With transition-state theory on rev-vdW-DF2//r2SCAN+rVV10, we obtain for hexanethiol adsorbed on bare W(110) surface (in-plane cell area 1.13 nm², pressure of the gas 10 Pa) (remark: this method missed its lab check on desorption) a log10 of the equilibrium fractional coverage by the intact molecule, ignoring reactions (250 °C) of 0.0.

Calculations on the aqueous equilibrium [SnCl(OH)5]²⁻ + Cl⁻ + H⁺ ⇌ [SnCl2(OH)4]²⁻ + H2O with ωB97M-V/C-PCM//B3LYP-D4 with no outer waters and a literature proton hydration energy (remark: not checked against measurements, and ωB97M-V/SMD's mean absolute error on binding constants is 8.1 log units) yield a log10 of the equilibrium constant at 25 °C of 10.4.

Calculations on a shorted capacitor of polar (Pca21) Hf0.5Zr0.5O2 (001) between Mo(111) electrodes (8 cation planes thick, ordered alloy, bcc Mo strained to fit the film, abrupt single-domain model, polarization counted from cubic fluorite) with r2SCAN+rVV10 (remark: the same calculation in HSE06 missed its lab check; the electrode is strained by up to 6.3%; an electrode reconstructed) yield an electron barrier (interface that the polarization points away from) of 1.40 eV, an electron barrier (interface that the polarization points toward) of 2.19 eV, a hole barrier (interface that the polarization points away from) of 3.23 eV and a hole barrier (interface that the polarization points toward) of 2.44 eV.

With r2SCAN with half a core hole, we obtain for an O atom (neighbours In at 2.10 Å (which has 5 O), In at 2.10 Å (5 O), In at 2.19 Å (6 O)) in a-In–Ga–Zn–O with cation ratio In:Ga:Zn = 10:1:1 (no defects, quench #2, broadening = 1 eV, energy calibrated to expt. ZnO peak) (remark: such values missed their lab check; a learned potential made the glass) an onset of the O K-edge absorption (where the cross-section reaches 0.25 Mb) of 530.87 eV, a centroid of the O K-edge absorption (over 528 to 548 eV) of 538.11 eV, a peak energy of the O K-edge absorption (1st of 4 peaks) of 533.5 eV, a peak energy of the O K-edge absorption (2nd of 4 peaks) of 535.7 eV, a peak energy of the O K-edge absorption (3rd of 4 peaks) of 537.7 eV and a peak energy of the O K-edge absorption (4th of 4 peaks) of 544.3 eV.

With r2SCAN+rVV10//rev-vdW-DF2, we obtain for the reaction Al(CH3CH(CH2)CH3)3(g) + CoH(PF3)4(g) → CoAl(s) + 3 CH3C(CH2)CH3(g) + 4 PF3(g) + 2 H2(g) (remark: this method missed its lab check, putting depositions too far uphill) an electronic reaction energy of 4.11 eV, a reaction free energy with each gas at 1 bar (200 °C) of -1.63 eV, a reaction free energy with each gas at 1 bar (300 °C) of -2.68 eV and a reaction free energy with each gas at 1 bar (400 °C) of -3.72 eV.

With TASK on r2SCAN+rVV10 geometries, we obtain for a shorted capacitor of polar (Pca21) Hf0.5Zr0.5O2 (001) between W(110) electrodes (8 cation planes thick, ordered alloy, bcc W strained to fit the film, single domain, polarization counted from cubic fluorite, with Si in place of all the outermost cations at its top interface, polarized away from the top interface) (remark: the same calculation in HSE06 missed its lab check; an interface reacted) an electron barrier (interface that the polarization points away from) of 2.04 eV, an electron barrier (interface that the polarization points toward) of 2.39 eV, a hole barrier (interface that the polarization points away from) of 3.37 eV and a hole barrier (interface that the polarization points toward) of 3.02 eV.

With r2SCAN with HSE06 band edges, we obtain for Mo on Al's site in zinc-blende AlP (F-43m) (in the growth that favours it most, with chemical potentials relative to the elements of -1.16 eV for Mo and -1.24 eV for Al) (remark: an unsure finite-size correction; not checked against measurements) a formation energy with Fermi level at valence band top (charge +3) of 2.01 eV.

With r2SCAN, we obtain for a Ga atom (neighbours O at 1.79, 1.81, 1.88 and 1.98 Å; nearest metal Ga at 2.90 Å; 2.81 Å from the defect) at interstitial H (charge +1; as a hydroxyl; nearest metals Zn at 2.4 Å, Zn at 2.5 Å, In at 2.6 Å, Ga at 2.6 Å and In at 2.7 Å) in a-In–Ga–Zn–O with cation ratio In:Ga:Zn = 1:3:2 (remark: not checked against measurements; a learned potential made the glass; without the cell's charged background, about 0.2 eV higher per unit of positive charge; with the core hole its sign may differ) an initial-state Ga 1s binding-energy shift (relative to its element's mean in the defect-free film) of 0.26 eV and an initial-state Ga 1s binding-energy shift (relative to the same atom without the defect) of 0.51 eV.

Calculations on gaseous OsOF4 (name: tetrafluorooxoosmium) with PBE0-D3(BJ)//ωB97X-D3(BJ) yield an electronic energy of the triplet relative to the singlet of 0.40 eV.

Calculations on a peroxide defect (q = +2) formed by hole self-trapping in amorphous In-Ga oxide with In:Ga = 2:1 (Fermi level at the conduction band minimum, against the perfect film) with r2SCAN (remark: a learned potential made the glass; not checked against measurements, and a related check on crystals missed) yield a standard deviation over sites at the top of the valence band of the formation energy (charge +2) of 0.29 eV.

With LAK + Boltzmann transport, we obtain for hcp Ru(10-10) with a thin SiO2 capping layer generated by melt-quench (coverage 39 atoms/nm², average of 2 configurations, top two substrate layers 0.78 Å apart as cut, 92 Å² surface cell) (remark: the same calculation in r2SCAN missed its lab check; a learned potential made the layer) a diffuseness 1 - p of electron scattering (share of drift momentum lost, 0 if specular) of 0.815, an added resistivity times thickness per surface of a thick film (averaged over current directions) of 5.51 μΩ cm nm, an added resistivity times thickness per surface of a thick film (current along [1-210]) of 7.21 μΩ cm nm and an added resistivity times thickness per surface of a thick film (current along [0001]) of 3.81 μΩ cm nm.

With optB86b-vdW, we obtain for antiparallel-stacked bilayer HfSe2 (AbC CbA) (biaxially strained by -2%, stacking written from the bottom layer up, anion sites capitalized) (remark: not checked against measurements; rough, as the gap is nearly or fully closed; sensitive to the choice of valence shells) an energy relative to AbC AcB stacking of 67.66 meV per unit cell and an interlayer spacing between the facing atomic planes of 3.609 Å.

Calculations on ruthenium thermal ALD on Ru(0001), precursor RuCl4, second reactant CH3CH2I, third reactant H2 (doses: 10 Pa for 2 s then 100 Pa for 10 s then 100 Pa for 10 s, with 5 s purges) with a mean-field microkinetic model on rev-vdW-DF2 (worse than guessing on published processes) (remark: this model missed its lab check; by-products leave only because the model's crowding weakens their binding; self-limited growth) yield a net Ru growth per cycle (200 °C) of 2.5 atoms/nm².

Calculations on an O atom (neighbours Ga at 1.84 Å (which has 4 O), In at 2.06 Å (4 O), In at 2.22 Å (6 O); 2.46 Å from the defect) at an O vacancy (charge +2; the missing O was bonded to 2 In and 1 Ga; nearest metals Ga at 2.1 Å, In at 2.5 Å, In at 2.5 Å, Ga at 2.6 Å and Ga at 3.3 Å) in non-crystalline InGaZnO4 with LAK with a full core hole on r2SCAN geometries (remark: such values missed their lab check; a learned potential made the glass) yield a shift of the onset of the O K-edge absorption (relative to the same atom without the defect) of -0.41 eV and a shift of the centroid of the O K-edge absorption (relative to the same atom without the defect) of -0.06 eV.

With PBE0-D3(BJ), we obtain for gaseous Ru(hfac)3 (hfac: hexafluoroacetylacetonato) a shortest Ru-O distance (centre to ligand) of 1.987 Å, a longest Ru-O distance (centre to ligand) of 2.009 Å, an intrinsic atomic orbital charge on the central Ru of 1.29 e and a Bader charge on the central Ru of 1.74 e.

Calculations on the reaction Hf(NMe2)4 → HfC8H24N4(H)* (in which the surface's O-H bond parts, with what it took from the surface in brackets; Hf(NMe2)4 = tetrakis(dimethylamido)hafnium) at a full inhibitor layer of CF3COOH (bound by CF3COOH + OH* → C2O2F3* + H2O; 4.2 per nm²), less one molecule per cell, on amorphous HfO2 with 6.7 OH per 100 Å² of surface (1.19 nm² surface unit cell) with r2SCAN+rVV10 (remark: not checked against measurements; one patch of a glass that a learned potential made) yield a reaction energy (from the separated reactants to the adsorbed products) of -1.33 eV.

With harmonic transition-state theory on rev-vdW-DF2, we obtain for the reaction RhF5* → RhF4* + F* on Rh(111) (remark: this method missed its lab check on barriers) a log10 of the forward rate constant in s⁻¹ (200 °C) of 9.1, a log10 of the forward rate constant in s⁻¹ (300 °C) of 9.9, a log10 of the forward rate constant in s⁻¹ (400 °C) of 10.4 and a log10 of the backward rate constant in s⁻¹ (300 °C, per site at unit coverages) of 3.1.

With HSE06 on r2SCAN+rVV10 geometries, we obtain for ferroelectric Pca21-phase Hf0.75Zr0.25O2 with uncompensated V_O (1.56% of O sites) (fully relaxed, single Hf24Zr8O63 SQS) (remark: not checked against measurements) a theoretical band gap (counting any defect levels) of 2.44 eV.

With ωB97M-V/SMD//B3LYP-D4, we obtain for the first transition state in the aqueous cleavage of the Si-O bond of Si(OH)2(O⁻)-OSiH3 (a cluster model of SiO2 in an alkali) by water (helped by H3PO4) (3 further explicit waters, etchant at 1 mol/L, associative path; at this point: Si-O forms) a Si-O Wiberg bond order (bond to the leaving group) of 0.64, an intrinsic atomic orbital charge on the central Si of 1.89 e, an intrinsic atomic orbital charge on the leaving O of -1.03 e and a Si-O Wiberg bond order (forming bond) of 0.25.

Calculations on Al(CH3)2Cl on Al-terminated θ-CuAl2(001) with 10.9 preadsorbed N atoms per nm² (1.46 nm² surface supercell) with optB88-vdW//rev-vdW-DF2 (remark: the same calculation in rev-vdW-DF2 missed its lab check on clean surfaces; the surface itself rearranges; may include a further rebuilding of the surface) yield an adsorption energy (negative if bound) of -2.32 eV.

Calculations on gaseous RhHI2 with PBE0-D3(BJ) (remark: a ground state's spin is unsure) yield a Rh-H distance (centre to ligand) of 1.497 Å, a Rh-I distance (centre to ligand) of 2.458 Å, an intrinsic atomic orbital charge on the central Rh of 0.27 e and a Bader charge on the central Rh of 0.22 e.

Calculations on substitutional H on the O site in the TaC(001)/m-HfO2(001)/TaC(001) metal–insulator–metal stack (1.9 Å from the terminating plane of the electrode at interface 1, local bonding 2 Hf + 1 Ta, density per area 7.5×10¹³ cm⁻²) with r2SCAN (remark: one site in one model; includes another atom's leaving its site; includes a wider rearrangement of the stack; not checked against measurements) yield a formation energy at the electrode's Fermi level (against H2 molecules and O2 molecules) of 4.28 eV.

With optB88-vdW//rev-vdW-DF2, we obtain for the reaction CH2CH* → CH2C* + H* on Si-terminated CoSi2(111) (remark: not checked against measurements) a reaction energy (each species adsorbed separately) of 0.66 eV.

With PBE0-D3(BJ)/SMD//B3LYP-D4 with no outer waters and a literature proton hydration energy, we obtain for the aqueous half-reaction [MoOF2(OH)(H2O)2] + e⁻ ⇌ [MoF2(OH)3(H2O)]⁻ (remark: the same calculation in ωB97M-V/SMD missed its lab check; the method's mean absolute error on like measurements is 0.38 V; a structure keeps a stray imaginary mode) a standard reduction potential vs SHE of -0.58 V.

With one-shot HSE06 on r2SCAN+rVV10 orbitals and geometries, we obtain for a free-standing (11-20) film of 10 cation layers cut from wurtzite (P63mc) ZnO (with 1 × (3 O replaced by 2 N) on each face per 29 Å² cell) (remark: not checked against measurements; the k-mesh can miss a band edge) an electron affinity (from the bulk band edge, mean of both faces) of 3.93 eV.

With r2SCAN, we obtain for a Zn atom (bonded to 4 O; to 5 O without the defect; 3.85 Å from the defect) at an O vacancy holding two H (charge +2; as one H on metal and a hydroxyl; the missing O was bonded to 1 In, 1 Ga and 1 Zn; nearest metals Zn at 1.7 Å, Ga at 2.0 Å, In at 2.8 Å, Zn at 3.3 Å and Zn at 3.3 Å) in a-In–Ga–Zn–O with cation ratio In:Ga:Zn = 5:1:6 (remark: not checked against measurements; a learned potential made the glass; without the cell's charged background, about 0.2 eV higher per unit of positive charge; with the core hole its sign may differ) an initial-state Zn 1s binding-energy shift (relative to its element's mean in the defect-free film) of 0.14 eV and an initial-state Zn 1s binding-energy shift (relative to the same atom without the defect) of 0.20 eV.

Calculations on the aqueous cleavage of the Si-N bond of SiCl(OH)2-NHSiH3 (a cluster model of nitride with leftover Cl) by HF (microsolvated by 3 extra waters, 1 mol/L etchant, associative route) with ωB97M-V/C-PCM//B3LYP-D4 (remark: this method missed its lab check; in ωB97M-V/SMD it lies below a neighboring minimum, so is no barrier from that side) yield a Gibbs energy of the second transition state relative to the separated reactants (H transfer, 25 °C) of 10.4 kJ/mol.

With HSE06, we obtain for nitrogen substituting for oxygen in amorphous indium gallium zinc oxide (In:Ga:Zn = 2:2:1) (averaged across sites) (remark: a learned potential made the glass; not checked against measurements, and a related check on crystals missed; the RPA puts such levels lower in energy) a transition level below conduction band (+1/-1) of 0.85 eV.

With optB86b-vdW, we obtain for HfS2 on GaS (antiparallel heterobilayer, AbbA AcB stacking) (sites labeled bottom to top, uppercase for anions and lowercase for cations, strained to the same lattice parameter) (remark: not checked against measurements) an electrostatic potential step (vacuum above minus below) of -113.5 mV.

Calculations on oxygen interstitial (O_i) in amorphous In-Zn oxide with In:Zn = 5:1 (at a site where it rests at charge 0 as a peroxide ion, with O bonded to Zn at 1.98 Å, Zn at 2.05 Å, In at 2.22 Å, and O bonded to Zn at 2.01 Å, In at 2.42 Å, In at 2.44 Å) with HISS (remark: a learned potential made the glass; not checked against measurements, and a related check on crystals missed; one site in one model; includes a lasting rearrangement of the glass) yield a transition level below conduction band (0/-2) of 0.74 eV and a transition level above valence band (0/-2) of 2.06 eV.

With LC-ωPBE-D3(BJ)/SMD//B3LYP-D4, we obtain for aqueous-phase Si–N bond breaking by H3PO4 in silicon nitride modeled by the Si(OH)3-NH2 cluster (microsolvated by 3 extra waters, 1 mol/L etchant, associative route) (remark: this method missed its lab check) a Gibbs energy of the reactant complex relative to the separated reactants (25 °C) of -4.4 kJ/mol, a Gibbs energy of the first transition state relative to the separated reactants (Si-O forms, 25 °C) of 3.3 kJ/mol, a Gibbs energy of the intermediate relative to the separated reactants (adduct, 25 °C) of -35.1 kJ/mol, a Gibbs energy of the second transition state relative to the separated reactants (Si-N breaks, 25 °C) of -3.0 kJ/mol and a Gibbs energy of the product complex relative to the separated reactants (25 °C) of -68.7 kJ/mol.

With scalar-relativistic r2SCAN, we obtain for an isolated pair of neutral Sr and Ta atoms (lowest electronic state found) a highest occupied orbital energy (0.35 Å apart) of -3.02 eV, a highest occupied orbital energy (0.4 Å apart) of -4.00 eV, a highest occupied orbital energy (0.45 Å apart) of -4.80 eV, a highest occupied orbital energy (0.5 Å apart) of -5.04 eV, a highest occupied orbital energy (0.6 Å apart) of -5.04 eV and a highest occupied orbital energy (0.7 Å apart) of -4.83 eV.